DFT results

[r²SCAN] amorphous InGaZnO4 with a low mass density of 5.24 g cm⁻³, Zn atom (bonded to 4 O; 3.39 Å from the defect) at interstitial H (charge +1; as a hydroxyl; nearest metals Ga at 2.3 Å, Zn at 2.6 Å, In at 2.6 Å, Zn at 3.1 Å and Zn at 3.4 Å) (remark: such values missed their lab check; a learned potential made the glass): ⁶⁷Zn quadrupole coupling constant (C_Q) = 25.6 MHz, ηQ = 0.43
[LAK on r2SCAN geometries] non-crystalline In–Ga–Zn oxide with [In]:[Ga]:[Zn] = 5:1:3, Zn atom (bonded to 4 O; 3.88 Å from the defect) at interstitial H (charge +1; as a hydroxyl; nearest metals Zn at 2.2 Å, Ga at 2.5 Å, In at 2.7 Å, In at 2.7 Å and In at 2.7 Å) (remark: such values missed their lab check; a learned potential made the glass; the structure isn't a minimum in HSE06): ⁶⁷Zn quadrupole coupling constant (C_Q) = 18.6 MHz
[HSE06 on r2SCAN geometries] non-crystalline In–Ga–Zn oxide with [In]:[Ga]:[Zn] = 4:1:1, Zn atom (bonded to 5 O at 1.94 to 2.28 Å), quenched sample no. 1, free of defects (remark: such values missed their lab check; a learned potential made the glass): ⁶⁷Zn quadrupole coupling constant (C_Q) = -33.9 MHz
[LAK on r2SCAN geometries] amorphous In-Ga-Zn oxide (In:Ga:Zn = 2:2:1), Zn atom (bonded to 5 O at 1.99 to 2.43 Å), defect-free, quenched sample 6 (remark: such values missed their lab check; a learned potential made the glass): ⁶⁷Zn quadrupole coupling constant (C_Q) = -22.3 MHz
[HSE06 on r2SCAN geometries] non-crystalline In–Ga–Zn oxide with [In]:[Ga]:[Zn] = 5:1:6, Zn atom (bonded to 4 O; 3.42 Å from the defect) at an O vacancy holding two H (charge 0; as two H on metals; the missing O was bonded to 2 In and 1 Ga; nearest metals Ga at 1.8 Å, In at 2.1 Å, Zn at 3.0 Å, In at 3.2 Å and Zn at 3.4 Å) (remark: such values missed their lab check; a learned potential made the glass; includes a lasting rearrangement of the glass): ⁶⁷Zn quadrupole coupling constant (C_Q) = 23.9 MHz
[LAK on r2SCAN geometries] amorphous indium-zinc oxide (1:5 In:Zn), Zn atom (bonded to 4 O; 3.45 Å from the defect) at interstitial H (charge -1; as H on metal; nearest metals Zn at 1.6 Å, Zn at 1.9 Å, Zn at 2.4 Å, Zn at 2.4 Å and Zn at 2.9 Å) (remark: such values missed their lab check; a learned potential made the glass; usually not the lowest form at this charge; the sign means little, as η is near 1): ⁶⁷Zn quadrupole coupling constant (C_Q) = 9.9 MHz
[r²SCAN] non-crystalline In–Ga–Zn oxide with [In]:[Ga]:[Zn] = 2:1:2, Zn atom (bonded to 4 O and 1 H; to 4 O without the defect; 2.03 Å from the defect) at an O vacancy holding one H (charge +1; as H on metal; the missing O was bonded to 2 Ga and 1 Zn; nearest metals Ga at 1.8 Å, Zn at 2.1 Å, Ga at 2.3 Å, Zn at 2.9 Å and In at 3.2 Å) (remark: such values missed their lab check; a learned potential made the glass): ⁶⁷Zn quadrupole coupling constant (C_Q) = 39.9 MHz, ηQ = 0.06
[r2SCAN with semicore states] non-crystalline In–Ga–Zn oxide with [In]:[Ga]:[Zn] = 3:1:2, Zn atom (bonded to 4 O at 1.96 to 2.02 Å), quenched sample no. 1, free of defects (remark: such values missed their lab check; a learned potential made the glass): ⁶⁷Zn quadrupole coupling constant (C_Q) = -8.6 MHz
[HSE06 on r2SCAN geometries] non-crystalline In–Ga–Zn oxide with [In]:[Ga]:[Zn] = 1:1:4, Zn atom (bonded to 4 O; 2.79 Å from the defect) at an O vacancy (charge 0; the missing O was bonded to 4 Zn; nearest metals Zn at 1.7 Å, Zn at 1.8 Å, Zn at 2.0 Å, Zn at 2.1 Å and Zn at 2.8 Å) (remark: such values missed their lab check; a learned potential made the glass): ⁶⁷Zn quadrupole coupling constant (C_Q) = 16.4 MHz
[LAK on r2SCAN geometries] amorphous indium-zinc oxide (1:3 In:Zn), Zn atom (bonded to 4 O; 3.77 Å from the defect) at an O vacancy (charge 0; the missing O was bonded to 2 In and 1 Zn; nearest metals Zn at 1.6 Å, In at 1.9 Å, In at 2.3 Å, Zn at 2.7 Å and Zn at 3.1 Å) (remark: such values missed their lab check; a learned potential made the glass; it may ionize in a larger cell): ⁶⁷Zn quadrupole coupling constant (C_Q) = 10.1 MHz
[LAK on r2SCAN geometries] non-crystalline In–Ga–Zn oxide with [In]:[Ga]:[Zn] = 1:3:2, Zn atom (bonded to 4 O; 3.62 Å from the defect) at an O vacancy holding one H (charge +1; as H on metal; the missing O was bonded to 1 In, 1 Ga and 2 Zn; nearest metals Ga at 1.8 Å, Zn at 1.9 Å, In at 2.4 Å, Zn at 2.6 Å and Ga at 3.6 Å) (remark: such values missed their lab check; a learned potential made the glass): ⁶⁷Zn quadrupole coupling constant (C_Q) = 18.0 MHz
[HSE06 on r2SCAN geometries] non-crystalline In–Ga–Zn oxide with [In]:[Ga]:[Zn] = 1:1:2, Zn atom (bonded to 3 O; 3.46 Å from the defect) at an O vacancy holding two H (charge +2; as one H on metal and a hydroxyl; the missing O was bonded to 1 In, 1 Ga and 2 Zn; nearest metals In at 2.0 Å, Zn at 2.2 Å, Zn at 2.4 Å, Ga at 2.6 Å and Zn at 3.5 Å) (remark: such values missed their lab check; a learned potential made the glass; includes a lasting rearrangement of the glass): ⁶⁷Zn quadrupole coupling constant (C_Q) = 51.1 MHz
[LAK on r2SCAN geometries] amorphous indium-zinc oxide (1:2 In:Zn), Zn atom (bonded to 4 O at 1.94 to 2.05 Å), quenched sample no. 1, free of defects (remark: such values missed their lab check; a learned potential made the glass): ⁶⁷Zn quadrupole coupling constant (C_Q) = 20.2 MHz
[r2SCAN with semicore states] amorphous In-Ga-Zn oxide (In:Ga:Zn = 3:2:1), Zn atom (bonded to 4 O at 1.94 to 2.20 Å), defect-free, quenched sample 2 (remark: such values missed their lab check; a learned potential made the glass): ⁶⁷Zn quadrupole coupling constant (C_Q) = 25.5 MHz
[LAK on r2SCAN geometries] amorphous In-Ga-Zn oxide (In:Ga:Zn = 1:3:6), Zn atom (bonded to 3 O; 2.91 Å from the defect) at interstitial H (charge -1; as a hydroxyl; nearest metals Zn at 2.4 Å, Zn at 2.5 Å, Ga at 2.8 Å, Ga at 2.9 Å and Zn at 2.9 Å) (remark: such values missed their lab check; a learned potential made the glass; it may ionize in a larger cell; metals trap two of the electrons, and in HSE06 such forms are almost never as stable as charge +1): ⁶⁷Zn quadrupole coupling constant (C_Q) = 50.8 MHz